Computed values

mullite-type Bi2Ga4O9
functional: HSE06+D3
elastic constant C33: 229 GPa
elastic constant C44: 71.4 GPa
elastic constant C66: 80.3 GPa